Calculated properties

[ωB97X-D3(BJ)] the reactant complex of the gas-phase oxidative addition Ir(hfac)(CO) + HCl → IrH(hfac)Cl(CO), singlet; hfac: hexafluoroacetylacetonate: r_Cl–H (bond cleaved in the reaction) = 1.29 angstrom, Mayer bond index of the Cl-H bond that the reaction cleaves = 0.93, Ir–Cl distance (bond formed in the reaction) = 2.35 angstrom, Mayer bond index of the Ir-Cl bond that the reaction creates = 0.52, Ir–H distance (bond formed in the reaction) = 2.80 angstrom, Mayer bond index of the Ir-H bond that the reaction creates = 0.00